formula & space group & case & theory & remark & result \\
\hline
tetragonal Ga$_{2}$Se$_{2}$Te & I4$_{1}$md & +0.75% (001) biaxial strain & PBEsol & - & hole effective mass (harmonic mean over directions) 0.384 m0; ΔE vs. the undeformed cell 0.470 meV/atom; average of the two in-plane principal stresses (tension taken as positive) 0.443 GPa \\
orthorhombic Zr$_{2}$N$_{2}$BrI & Pmm2 & - & MN12-L & doubtful & hole effective mass (harmonic mean over directions) 0.498 m0 \\
BaMg2GaO4F & I4/mcm & - & r2SCAN & doubtful & hole effective mass (harmonic mean over directions) 2.352 m0 \\
wurtzite BeO & P6$_{3}$mc & uniaxially strained by -2.4% along [1$\bar{1}$00] & MS1 & - & hole effective mass (harmonic mean over directions) 1.105 m0; ΔE vs. the undeformed cell 5.519 meV/atom; uniaxial stress (+ tensile, − compressive) -10.30 GPa \\